DFT results

Compound  Space group  System  Theory  Cell volume per atom [Å³ per atom]
HfWCN  P3m1  -  PBEsol  11
MoPbO₃  Pm3̄m  external pressure of 20 GPa  PBE  12
WSSe  P3m1  -  GFN1-xTB (tight binding)  18
Ti₃Ca₂BaO₉  Cmmm  external pressure of 4.5 GPa  PBE  12
ZrMgO₃  P4mm  -  PBEsol+U  14
ordered Mg₀.₅Cd₀.₅WO₄  P2  ε_[001] = +1.2%, uniaxial  PET-MAD-S 1.6+D3(BJ) (machine-learned potential)  12
CSi3  P3m1  -  LDA  14
ordered SrHf₀.₅Zr₀.₅N₂  C2/m  ε_[100] = +4.5%, uniaxial  vdW-DF-C09  15